First-principles data

Q: What does PBE0-D3(BJ) give for the gas-phase reaction Cu(acac)(CNMe) → Cu(acac) + CNMe (CNMe: methyl isocyanide, acac: acetylacetonato)?
A: The Cu-C bond length to the leaving ligand in the reactant is 1.789 Å, the cumulative Wiberg-Mayer bond order of the leaving ligand to the remaining fragment is 0.67, the compliance-based force constant of the bond that breaks is 256 N/m, the sum of Bader atomic charges over the leaving ligand in the reactant is 0.00 e and the electronic dissociation energy to unrelaxed fragments is 206 kJ mol⁻¹.

Task: estimate the PBE0-D3(BJ) result for the gas-phase reaction Cu(nacnac)(C2H4) → Cu(nacnac) + C2H4 (nacnac: N,N'-dimethyl-2,4-pentanediiminato).
Answer: Cu-C bond length to the leaving ligand in the reactant 1.969 Å, cumulative Wiberg-Mayer bond order of the leaving ligand to the remaining fragment 0.81, sum of Bader atomic charges over the leaving ligand in the reactant -0.16 e and electronic dissociation energy to unrelaxed fragments 204 kJ mol⁻¹